Calculations on O at a vacancy trap on the Si sublattice of CoSi2 (cobalt disilicide) [Fm-3m, cubic] (O with 1 Si and 2 Co neighbors) with r²SCAN yield a shortest O-Si distance of 1.66 Å, a shortest O-Co distance of 1.93 Å and a distance of O from the nearest ideal Si site (a vacated one) of 1.12 Å.
Calculations on monoclinic (P21/c) HfO2 with Gd on 12.5% of the cation sites, Si on 6.25% of the cation sites and compensating vacancies on 3.12% of the O sites (stress-free, one quasi-random Hf26Gd4Si2O62 cell) with LDA (remark: not checked against measurements; the polar phase is strongly distorted) yield an energy relative to the polar Pca21 phase of -10.0 meV per formula unit.
With HSE06 on r2SCAN geometries, we obtain for Ge_Si at the 90° Shockley partial in Si (elemental silicon) [Fd-3m, cubic] (Burgers vector 1/6⟨112⟩, line along ⟨110⟩, glide plane (111), core structure: glide set, with the single-period reconstruction, one defect per 15.4 Å of line) (remark: the same calculation in r2SCAN missed its lab check) a binding energy to the dislocation (positive if they attract, charge 0) of 0.10 eV.
With r2SCAN ΔSCF on r2SCAN+rVV10 geometries, we obtain for a surface Si atom (bonded to Si and 2 Ge, and to Cl of the adsorbate; 0.6 Å below the adsorbate-free surface's top heavy atom) beside intact adsorbed Si2Cl6 on bare Si0.5Ge0.5(100), with buckled dimers (p(2×2)) (coverage 0.82 per nm²) (remark: its lab check passed, but had no case like this; one random arrangement of the alloy; at best metastable, as a reacted form is lower) a core-level Si 2p3/2 binding energy (from the vacuum level of the adsorbate-free surface, calibrated to one measured line) of 104.94 eV, a core-level Si 2p3/2 binding-energy shift (relative to the substrate's own line) of 0.73 eV, an initial-state part of the Si 2p3/2 shift (relative to the substrate's own line) of 0.62 eV and a final-state (screening) part of the Si 2p3/2 shift (relative to the substrate's own line) of 0.11 eV.
With PBEsol ΔSCF on r2SCAN+rVV10 geometries, we obtain for a surface W atom (bonded to 10 W, and to Cl and In of the adsorbate; 0.1 Å above the adsorbate-free surface's top heavy atom) beside reacted InCl3 (split into In (on W) and 3 × Cl (on W)) on bare W(110) slab (adsorbed at an areal density of 0.88/nm²) (remark: its lab check passed, but had no case like this; other products may be lower) a core-level W 4f7/2 binding energy (from the Fermi level, calibrated to one measured line) of 31.33 eV and a core-level W 4f7/2 binding-energy shift (relative to the substrate's own line) of -0.06 eV.
Calculations on the point defect Os_Hf in m-hafnium(IV) oxide (charge +1, spin 3/2, about C1 symmetry, nucleus: O with 1 Os at 1.89 Å and 2 Hf at 2.11 to 2.20 Å, 1.89 Å from the atom with the most spin) with DD-PBE0 on HSE06 geometries yield an isotropic ¹⁷O hyperfine coupling a of -4.96 MHz, an axial ¹⁷O hyperfine coupling b (A∥ = a + 2b) of 5.59 MHz, a quadrupole coupling eQVzz/h of ¹⁷O of -4.39 MHz and a net spin on the atom (in its Voronoi cell) of 0.193 electrons.
Calculations on H transfer from adsorbed CH3CH2CH2CH2 to the Mo/Si-terminated tetragonal MoSi2(110) surface to give CH3CH2CH2CH* and H* with rev-vdW-DF2 (remark: not checked against measurements) yield a reaction energy (each species adsorbed separately) of -0.05 eV.
With r²SCAN, we obtain for the H_i–Sc_Al pair in AlN (aluminium nitride) (charge -1, atom: Sc with 1 H at 1.83 Å and 4 N at 2.07 to 2.12 Å, part of the defect) a Bader charge of Sc (ground state) of 1.83 e.
Calculations on Hf on Si's site next to interstitial Cu in α-quartz SiO2 [P3221] (charge +2, spin 1/2, about C1 symmetry, nucleus: O with 1 Si at 1.67 Å, 1 Cu at 1.89 Å and 1 Hf at 2.02 Å, 1.89 Å from the atom with the most spin) with DD-PBE0 on HSE06 geometries yield an isotropic ¹⁷O hyperfine coupling a of -30.0 MHz, an axial ¹⁷O hyperfine coupling b (A∥ = a + 2b) of -9.21 MHz, a quadrupole coupling eQVzz/h of ¹⁷O of 4.21 MHz and a net spin on the atom (in its Voronoi cell) of 0.045 electrons.
With LAK on r2SCAN geometries, we obtain for an In atom (bonded to 5 O; to 6 O without the defect; 2.54 Å from the defect) at an O vacancy holding two H (charge 0; as two H on metals; the missing O was bonded to 4 In; nearest metals In at 2.1 Å, In at 2.2 Å, In at 2.5 Å, In at 2.5 Å and Ga at 3.6 Å) in non-crystalline In–Ga–Zn oxide with [In]:[Ga]:[Zn] = 3:1:2 (remark: such values missed their lab check, which had only other elements; a learned potential made the glass) a quadrupole coupling C_Q of ¹¹⁵In of 230 MHz.
With HSE06 ΔSCF on r2SCAN+rVV10 geometries, we obtain for an N atom (in C4H13N2Si; bonded to 2 C and Si) of the adsorbed product of the step SiH(NMe2)3 → SiH(NMe2)2* + NMe2* on clean Ge(100)-p(2×2) with buckled dimers (adsorbed at an areal density of 0.78/nm²) (remark: its lab check passed, but had no case like this; the product may have lower forms) a core-level N 1s binding energy (from the vacuum level of the adsorbate-free surface, calibrated to one measured line) of 403.96 eV.
With rev-vdW-DF2, we obtain for gaseous Ga2(C6H15OSi)4H2 (C6H15OSi has SMILES CC(C)(C)[Si](C)(C)[O-]) (from the crystal with space group Pbcn, 4 formula units per primitive cell, hypothetical packing copied from the Al analogue) a dipole moment of 1.63 D and a mean Ga-O bond length of 1.896 Å.
With r2SCAN+rVV10, we obtain for CF2 adsorption complex on hydroxylated m-ZrO2(-111) (2.3 terminal OH/nm², 2.3 bridging OH/nm², 2.3 H2O/nm²) (associative (non-dissociative) adsorption at 0.75 nm⁻²) (remark: not checked against measurements; at best metastable, as a reacted form is lower in r2SCAN+rVV10; a bond of the surface opens) an adsorption energy (negative if bound) of -1.81 eV.
With r2SCAN+rVV10, we obtain for the removal of one surface atom as SiCl(g) on 4H-SiC(0001) with each top Si singly capped by H, 9.2 H per nm² of which are replaced by Cl (cell area 0.98 nm²) (remark: not checked against measurements; a rebuilt layer, which a real surface needn't reach; an upper bound; on the hexagonally stacked one of this polytype's two terraces) a removal energy (at the easiest site found, with any ligands taken from the surface) of 8.44 eV.
Calculations on the etch step *RuF3 + *F → RuF4(g) (the Ru is an adatom, and takes F from the terrace) on RuAl(110) with 9.0 F per nm² on its terrace (1.00 nm² cell) with rev-vdW-DF2//r2SCAN+rVV10 (remark: not checked against measurements; a structure isn't fully relaxed; includes a rearrangement of the surface; its electronic state is in doubt; other bonds change too; r2SCAN+rVV10's magnetism here may be an artefact; the saddle may be that of another motion) yield an activation barrier (from the start of the path) of 1.81 eV.
With r2SCAN+rVV10, we obtain for a shorted thin-film capacitor of wurtzite-structured AlN(0001) with Ti-terminated TiN(111) as top and bottom electrodes (8 cation planes thick, rock-salt TiN strained to fit the film, abrupt single-domain model, with 1 N added for each outermost cation at its top interface, polarized away from the top interface, at the interface that the polarization points away from) (remark: not checked against measurements; an electrode reconstructed) an areal density of contacts from the film's N to the electrode's Ti of 44.0 per nm², a shortest length of contacts from the film's N to the electrode's Ti of 1.87 Å, a mean length of contacts from the film's N to the electrode's Ti of 1.89 Å, an areal density of contacts from the film's Al to the electrode's Ti of 24.0 per nm², a shortest length of contacts from the film's Al to the electrode's Ti of 3.13 Å and a mean length of contacts from the film's Al to the electrode's Ti of 3.13 Å.
With binary-encounter-Bethe (BEB) theory on G0W0 levels//ωB97X-D3(BJ), we obtain for gaseous AlH3(py) (name: trihydrido(pyridine)aluminium) (remark: not checked against measurements) an electron-impact ionization rate coefficient (Maxwellian electrons, kT = 2 eV) of 5.5e-16 m³/s, an electron-impact ionization rate coefficient (Maxwellian electrons, kT = 3 eV) of 4.3e-15 m³/s, an electron-impact ionization rate coefficient (Maxwellian electrons, kT = 5 eV) of 2.6e-14 m³/s and an electron-impact ionization rate coefficient (Maxwellian electrons, kT = 10 eV) of 1.3e-13 m³/s.
Calculations on one additional S atom incorporated in an amorphous WN matrix (one cell, highest-energy saddle of the lowest-barrier percolating path, nearby atoms: N 1.62 Å, W 2.19 Å, W 2.19 Å, W 2.73 Å, ZPE omitted) with PBEsol on rescaled r2SCAN geometries (remark: not checked against measurements; for H in metallic glasses such barriers are mostly above the measured ones; a learned potential made the glass) yield an activation energy of permeation (per atom, from triplet S2 gas) of 4.12 eV and an activation energy of diffusion of 5.20 eV.
Calculations on a Ga atom (bonded to 4 O; 3.12 Å from the defect) (the lower in coupling of 2 such) at an O vacancy holding one H (charge -1; as H on metal; the missing O was bonded to 2 Ga and 1 Zn; nearest metals Ga at 1.6 Å, Ga at 1.6 Å, Zn at 2.3 Å, Ga at 2.9 Å and Ga at 3.1 Å) in amorphous Ga-Zn-O with Ga:Zn = 5:1 with r²SCAN (remark: such values missed their lab check; a learned potential made the glass; metals trap two of the electrons) yield a quadrupole coupling C_Q of ⁷¹Ga of -10.4 MHz and a field-gradient asymmetry η of 0.38.
With r²SCAN, we obtain for a Zn atom (with a share of the trapped electrons; neighbours O at 2.06, 2.16, 2.21, 2.22 and 2.41 Å; nearest metal Ga at 2.56 Å; 5.58 Å from the defect) at interstitial H (charge -1; as a hydroxyl; nearest metals Ga at 2.4 Å, Ga at 2.6 Å, Zn at 2.7 Å, Ga at 2.8 Å and In at 3.0 Å) in non-crystalline In–Ga–Zn oxide with [In]:[Ga]:[Zn] = 1:4:1 (remark: such values missed their lab check; a learned potential made the glass; it may ionize in a larger cell; metals trap two of the electrons, and in HSE06 such forms are almost never as stable as charge +1) a quadrupole coupling C_Q of ⁶⁷Zn of -7.8 MHz and a field-gradient asymmetry η of 0.84.
Calculations on NbCl5 adsorbed on Si-terminated NbSi2(10-12) precovered with 5.2 I per nm² (1.53 nm² cell) with r2SCAN+rVV10//rev-vdW-DF2 (remark: the same calculation in rev-vdW-DF2 missed its lab check on clean surfaces; it may split as it lands; the clean surface was searched harder than the layer; it binds differently on the clean surface) yield a change in adsorption energy from the clean surface (positive if weaker) of 1.79 eV.
With rev-vdW-DF2, we obtain for the Ti(CH3CH(CH2)O) adsorbate on the Ti5Si3(0001) slab with a terminating layer of Si and Ti a work function change on adsorption (one adsorbate per 1.44 nm²) of -0.62 eV and a highest harmonic wavenumber of the adsorbate of 3011 cm-1.
With PBEsol, we obtain for the band of the symmetric Ir-O stretch of OH bonded to two Ir (one mode per cell) at the reacting site before the step OH* → O* + H* (earlier: OH is adsorbed alone) on bare iridium (111) substrate (simulation cell of 1.0 nm²) a mean length of the stretching bonds of 2.132 Å.
With collision-limit rate theory on r2SCAN-D4//ωB97X-D3(BJ), we obtain for the gas-phase protolysis Cu(P(CH3)3)(acac) + HCOOH → Cu(P(CH3)3)(HCOO) + Hacac (Hacac: acetylacetone (enol), acac: acetylacetonate) (remark: the same calculation in ωB97M-V missed its lab check on rates; no saddle was found, and the real rate may be far lower) a log10 of an upper bound on the rate constant in cm³ molecule⁻¹ s⁻¹ (100 °C, high-pressure limit) of -10.2, a log10 of an upper bound on the rate constant in cm³ molecule⁻¹ s⁻¹ (200 °C, high-pressure limit) of -9.9, a log10 of an upper bound on the rate constant in cm³ molecule⁻¹ s⁻¹ (300 °C, high-pressure limit) of -9.7 and a log10 of an upper bound on the rate constant in cm³ molecule⁻¹ s⁻¹ (400 °C, high-pressure limit) of -9.6.